{"compound": "monoclinic B2S2O9", "space_group": "C2, No. 5", "method": "HSE06+D3", "computed band gap [eV]": 9.33}
{"compound": "MnCr2TeO8", "space_group": "Cmmm", "method": "HSE06 hybrid DFT", "remark": "not the ground state; doubtful", "computed band gap [eV]": 1.09}
{"compound": "GaAl2P3", "space_group": "C2221", "system": "(110) surface, 10.4 Å film", "method": "HISS", "computed band gap [eV]": 1.71}
{"compound": "tetragonal intermetallic Ta2Ni3", "space_group": "P4/nmm, No. 129", "system": "(110) face, 8.9 Å film", "method": "optPBE-vdW", "computed band gap [eV]": 0.00}
{"compound": "orthorhombic BaCu2Si (barium copper silicide)", "space_group": "Pmmn, No. 59", "method": "GAM", "computed band gap [eV]": 0.00}
{"compound": "intermetallic TiTaMnIr", "system": "(110) film, about 9 Å thick, with Pd for the outermost Ir", "method": "HISS", "computed band gap [eV]": 0.00}
{"compound": "MgTl2SiTe4", "space_group": "I-42m", "system": "(100) surface, 16.7 Å film", "method": "TM", "computed band gap [eV]": 0.95}
{"compound": "LaIrGe2 (lanthanum iridium germanide)", "system": "(001) film, about 9 Å thick", "method": "r2SCAN meta-GGA", "computed band gap [eV]": 0.00}
{"compound": "tetragonal intermetallic CaLa2Cu3", "space_group": "P4/mmm, No. 123", "method": "DFT (PBEsol)", "computed band gap [eV]": 0.00}
{"compound": "tetragonal intermetallic Zr2PdAl2", "space_group": "P4/mbm, No. 127", "system": "(100) face, 19.4 Å film", "method": "HSE06 hybrid DFT", "computed band gap [eV]": 0.00}
{"compound": "orthorhombic La2AlSi (lanthanum aluminum silicide)", "space_group": "Pmc2_1, No. 26", "system": "(010) face, 6.1 Å film", "method": "HSE06 hybrid DFT", "computed band gap [eV]": 0.00}
{"compound": "cubic intermetallic Y2CuGa", "space_group": "Fm-3m, No. 225", "system": "(110) face, 4.9 Å film", "method": "HSE06 hybrid DFT", "computed band gap [eV]": 0.00}
{"compound": "tetragonal CaPt2GeSi", "space_group": "P4/nmm, No. 129", "method": "rev-vdW-DF2", "computed band gap [eV]": 0.00}
{"compound": "orthorhombic intermetallic V11Fe", "space_group": "Immm, No. 71", "system": "(001) face, 12.4 Å film", "method": "HSE06 hybrid DFT", "computed band gap [eV]": 0.00}
{"compound": "Sc6SbSe5", "space_group": "C2/m", "system": "(010) surface, 17.4 Å film", "method": "HSE06 hybrid DFT", "computed band gap [eV]": 0.00}
{"compound": "triclinic intermetallic RuIr3Co2", "space_group": "P-1, No. 2", "method": "PBEsol+DMFT", "remark": "not the ground state", "computed band gap [eV]": 0.00}
{"compound": "RbNaS", "space_group": "P4/nmm", "system": "(100) surface, 9.3 Å film", "method": "sX-LDA", "computed band gap [eV]": 2.28}
{"compound": "monoclinic AlB2P2As", "space_group": "C2, No. 5", "system": "(100) face, 10.3 Å film", "method": "HSE06 hybrid DFT", "computed band gap [eV]": 1.22}
{"compound": "monoclinic Hf2NbSnS8 (hafnium niobium tin sulfide)", "space_group": "P2/m, No. 10", "system": "sheet, 1 layer", "method": "PBEsol+DMFT", "computed band gap [eV]": 0.00}
{"compound": "monoclinic intermetallic TaNb6Mo2", "space_group": "C2/m, No. 12", "system": "(100) face, 19.5 Å film", "method": "HSE06 hybrid DFT", "computed band gap [eV]": 0.00}
{"compound": "tetragonal intermetallic Sr2Cu", "space_group": "I4/mcm, No. 140", "system": "(101) face, 10.3 Å film", "method": "HSEsol", "computed band gap [eV]": 0.00}
{"compound": "intermetallic MgRhZn", "system": "(001) film, about 14 Å thick (on the ordered crystal's own axes)", "method": "HSE06 hybrid DFT", "computed band gap [eV]": 0.00}
{"compound": "HfZr2CN2", "space_group": "I4/mmm", "system": "(110) surface, 4.6 Å film", "method": "HSE06 hybrid DFT", "computed band gap [eV]": 0.00}
{"compound": "rhombohedral Sn2Se3 (tin selenide)", "space_group": "R-3c, No. 167", "system": "(10-11) face, 5.8 Å film", "method": "r2SCAN meta-GGA", "computed band gap [eV]": 0.56}